DFT results

According to WC, FeCoPd$_2$ (Pmmm) has a density of states within about 0.2 eV of the Fermi level of 0.968 states/eV per atom, a mean Fermi velocity of 2.784 10⁵ m/s, a spin polarisation near the Fermi level of -70.66 % and a largest spin moment on one atom of 3.008 μB.

According to DFT-PBEsol, Ga3AlN2As2 (Cmm2) has a density of states within about 0.2 eV of the Fermi level of 0.134 states/eV per atom.

At the vdW-DF-cx level, AuCuSn$_8$ (C222) (+1.6% uniaxial strain along [010]) (remark: doubtful) shows a density of states within about 0.2 eV of the Fermi level of 0.466 states/eV per atom.

At the DFT-r2SCAN level, Hf$_2$CdP$_2$ (P4mm) (at 10 GPa) shows a density of states within about 0.2 eV of the Fermi level of 0.500 states/eV per atom.

At the DFT-PBE level, a 2D sheet of MnPTe$_3$ (+3% biaxial strain in its plane) shows a density of states within about 0.2 eV of the Fermi level of 0.787 states/eV per atom, a spin polarisation near the Fermi level of -42.67 % and a largest spin moment on one atom of 1.718 μB.

According to DFT-PBEsol, SrZn$_2$N$_2$ (P2/m) (+1.6% uniaxial strain along [100]) has a density of states within about 0.2 eV of the Fermi level of 0.211 states/eV per atom, an energy relative to the unstrained cell of 0.995 meV/atom and a uniaxial stress, positive in tension of 1.489 GPa.

At the RPBE level, Si$_3$C$_2$ (Imm2) shows a density of states within about 0.2 eV of the Fermi level of 0.137 states/eV per atom.

According to r2SCAN+D4, Se (Pmma) (-1.5% biaxial strain in the (001) plane) has a density of states within about 0.2 eV of the Fermi level of 0.396 states/eV per atom and a mean Fermi velocity of 10.92 10⁵ m/s.

According to DFT-PBE, η2-AlCu (-1.2% biaxial strain in the (100) plane) has a density of states within about 0.2 eV of the Fermi level of 0.214 states/eV per atom, an energy relative to the unstrained cell of 3.226 meV/atom and a mean in-plane stress, positive in tension of -3.004 GPa.

At the DFT-PBE level, CdAuAlS4 (R3m) shows a density of states within about 0.2 eV of the Fermi level of 0.499 states/eV per atom.

According to DFT-PBEsol, YFe$_2$Si$_2$ (I4/mmm) (+2% biaxial strain in the (001) plane) has a density of states within about 0.2 eV of the Fermi level of 0.822 states/eV per atom, an energy relative to the unstrained cell of 8.351 meV/atom and a mean in-plane stress, positive in tension of 4.965 GPa.

According to revTPSS, In2CO (R-3m) (-2.4% uniaxial strain along [0001]) has a density of states within about 0.2 eV of the Fermi level of 0.180 states/eV per atom and a mean Fermi velocity of 4.848 10⁵ m/s.